crystalline InGaZnO4 (R3m) at a substitutional P doping level of 1.4×10²¹/cm³ (Zn-site fraction 11.1%), ordered uncharged dopants of point symmetry m, crystal with separate gallium and zinc layers, r2SCAN-optimized lattice of the undoped material, spin-orbit effects ignored
functional: r2SCAN
remark: not checked against measurements; the host is distorted throughout the cell; another form is close in energy, and other methods may prefer it; the valence band edge is ill-defined
computed first moment of the P p gap-state energy referenced to the VBM: 1.26 eV
computed bottom of the P p level in the gap, above the valence band edge: 1.10 eV
computed P p gap-level top, E − EV: 1.32 eV
occupancy f of the P-p gap level: 100 %
share on P of the P p level in the gap: 30 %